Computed values

KPa(PO4)2 (P-3, No. 147) | HSE | calculated least direct gap: 4.46 eV | calculated band gap with spin-orbit coupling: 4.29 eV | calculated least direct gap with spin-orbit coupling: 4.29 eV